Al2ZnSnN4 in Pm, no. 6 | LDA | calculated lowest direct bandgap 1.050 eV